Simulation summary

[DD-RSH-CAM] barium aluminum tantalate [Fm-3m, No. 225]: calculated Eg = 6.48 eV
[HLE17] Al2GeO5 [Cmcm, No. 63]: me* = 0.52 mₑ